First-principles data

compound  case  functional  remark  standard deviation over samples of the lowest formation energy plus long-range migration barrier (charge +2) [eV]
O-vacancy defect in an a-In-Zn-O film composition of In:Zn = 1:1 (atomic)  Fermi level at the conduction band edge, relative to ½O2  HSE06 (relaxed in HSE06)  a learned potential made the glass; not checked against measurements  0.26